Simulation summary

At the r2SCAN on HSE06 geometries level, Pd on Hf's site in monoclinic HfO2 (space group P21/c) (charge -3, spin 1/2, about C1 symmetry, nucleus: Pd with 4 O at 2.09 to 2.26 Å, part of the defect and with the most spin) (remark: transition-metal guests' couplings missed their lab check; the orbital term is left out, and may be large) shows an isotropic ¹⁰⁵Pd hyperfine coupling a of 171 MHz and an axial term (A∥ − a)/2 of the hyperfine interaction with the palladium-105 nucleus of 40.4 MHz.